Computed values

1. SiGe2N4 (P21/m, monoclinic): MACE-MPA-0 (machine-learned potential) energy of mixing from Si3N4 and Ge3N4 in the P63/m structure 2.942 meV/atom
2. orthorhombic NiGe (Pnma, orthorhombic), (100) slab, 5.4 Å thick: PBE mean distance to the nearest neighbour 2.356 Å, distance between the film's outermost nuclei 4.870 Å, shortest distance between two atoms 2.316 Å
3. VZrSi4 (F222, orthorhombic): PBE density of states within about 0.4 eV of the Fermi level 0.341 states/eV per atom
4. 3C-SiC (F-43m, cubic), Al_Si, site fraction 1/16: PBE (remark: doubtful: it includes the strain energy of another functional's geometry) substitution energy 1.63 eV
5. LuYO3 (P-3m1, trigonal), (11-20) slab, 7.2 Å thick: PET-OMAD-S (machine-learned potential) surface energy 1.27 J/m²
6. alpha-quartz SiO2, (0001) slab, 5.5 Å thick: PBE electron affinity 4.92 eV; vs experiment: SiO2 (amorphous): electron affinity 0.9 eV (300 K, approximate)
7. Ni6FePt (Fm-3m, cubic): PET-OMat-S (machine-learned potential) volume 11.6 Å³ per atom
8. InGa4P3As2 (R3m), (11-20) surface, 6.0 Å film: PBEsol electron affinity 4.90 eV
9. 15R-ZnS (R3m, rhombohedral), (11-20) slab, 3.8 Å thick: MACE-MPA-0+D3(BJ) (machine-learned potential) surface energy 0.57 J/m²
10. Ge2Si (C2/m, monoclinic), (100) slab, 17.8 Å layer with hydrogen surface passivation: r2SCAN ionization energy 4.44 eV
11. VTiO4 (Pmn21, orthorhombic), (100) slab, 4.4 Å thick: r2SCAN calculated band gap 0.30 eV
12. ordered Sc0.6Al0.4N (C2/m, monoclinic): PBEsol electron effective mass 0.31 electron masses
13. Ga2AlSb3 (P1), Cd substituting for Ga (site 2 of 4), 1 in 8: PBE substitution energy 0.62 eV
14. HfSr2O4 (Pbam, orthorhombic): HSE06@PBE calculated band gap 5.09 eV
15. AlGaPAs (Pmm2, orthorhombic): r2SCAN lattice constant a 3.937 Å, lattice constant b 3.937 Å, lattice constant c 5.562 Å
16. CsFeS2 (Imm2): PBE0 calculated widest gap near the Fermi level 3.284 eV, calculated gap between filled and empty levels 3.284 eV, largest spin moment on one atom 3.573 μB